Computed values

According to PBEsol, the band of the symmetric N-C stretch of CH3 bonded to N (3 modes per cell) at the reacting site after the step La-O-H* + Hf(NMe2)4 → La-O-Hf(NMe2)3* + HNMe2 (earlier: LaCp3 binds at O-H and loses Cp as CpH, then H2O replaces the grafted group's Cp with OH, releasing CpH (twice)) on α-cristobalite SiO2(101) with 4.9 single silanols per nm² (1.6 nm² cell) (remark: another conformer than in r2SCAN+rVV10; other bonds also changed, which the equation doesn't show; the product may have lower forms) has a mean bond distance of the stretching bonds of 1.450 Å.
According to HSE06, Si on Hf's site next to W on Hf's site in monoclinic HfO2 [P21/c] (charge -2, spin 1, about C1 symmetry, nucleus: Si with 3 O at 1.67 to 1.70 Å, part of the defect, 3.66 Å from the atom with the most spin) (remark: may be spin-contaminated) has a Voronoi spin population of the atom of -0.598 electrons, an integrated s spin density inside the atomic PAW sphere of -0.173 electrons, a p-projected spin magnetization within the atom's PAW sphere of -0.171 electrons and an integrated d spin density inside the atomic PAW sphere of -0.006 electrons.
According to LAK on r²SCAN geometries, a Ga atom (neighbours O at 1.79, 1.80, 1.85 and 1.95 Å; nearest metal Ga at 2.73 Å; 2.97 Å from the defect) at interstitial H (charge +1; as a hydroxyl; nearest metals Ga at 2.4 Å, In at 2.6 Å, Ga at 2.7 Å, Ga at 2.9 Å and Ga at 3.0 Å) in amorphous In-Ga mixed oxide with a molar In-to-Ga ratio of 1:5 (remark: such values missed their lab check; a learned potential made the glass) has a ⁷¹Ga quadrupolar coupling constant C_Q of 25.3 MHz and a quadrupole asymmetry parameter η of 0.57.
At the r2SCAN level, an O atom (bonded to 2 In and 1 Ga; 3.73 Å from the defect) at an O vacancy holding two H (charge +2; as one H on metal and a hydroxyl; the missing O was bonded to 2 In and 1 Ga; nearest metals Ga at 1.8 Å, In at 2.3 Å, In at 2.9 Å, In at 3.7 Å and Ga at 3.7 Å) in amorphous In-Ga mixed oxide with a molar In-to-Ga ratio of 1:1 (remark: such values missed their lab check; a learned potential made the glass) shows a C_Q (e²qQ/h) of ¹⁷O of 4.81 MHz and a quadrupole asymmetry parameter η of 0.41.
According to LC-ωPBE-D3(BJ)/SMD//B3LYP-D4, the aqueous cleavage of the Ge-H bond of GeF3-H by F⁻ (3 further explicit waters, etchant at 1 mol/L, associative path) (remark: this method missed its lab check; the change with temperature is unreliable; ωB97M-V's barriers for Ge and SiGe are far above those from measured etch rates) has a base-10 logarithm of the per-bond Eyring rate in s⁻¹ at 80 °C and an etchant concentration of 1 mol L⁻¹ of -1.6.
At the r²SCAN ΔSCF on r²SCAN+rVV10 geometries level, an F atom (in ClF; bonded to Cl) of reacted ClF3 (split into ClF2 (on O and Zn) and F (on Zn)) on fluorinated hexagonal (wurtzite) ZnO(10-10) with a surface F density of 11.9 nm⁻² (coverage 0.75 per nm²) (remark: not checked against measurements; the surface is metastable, as it has a lower form; other products may be lower; less sure, as electrons probably drifted into a level that the hole pulls down) shows a ΔBE F 1s vs. gaseous ClF3 reference averaged over 3 F atoms bonded to Cl of -0.39 eV and a core-hole screening (final-state) term of the F 1s shift relative to F bonded to Cl in gaseous ClF3, a 3-atom average of -2.30 eV.
According to HSE06, the Ge–O complex (Ge_{Al}–O_{i}) in α-Al2O3 (in its lowest form at each charge) (remark: the pair may not be bound; it may have changed its form; not checked against measurements) has a (+1/-1) charge transition level above the VBM at -2% biaxial strain in the (001) plane of 3.821 eV.
According to RPBE//rev-vdW-DF2, Pt(111) with adsorbed CCHCHCCO (remark: the same calculation in rev-vdW-DF2 missed its lab check) has a formation energy (gas-phase references: CH4, H2O, H2) of 7.78 eV.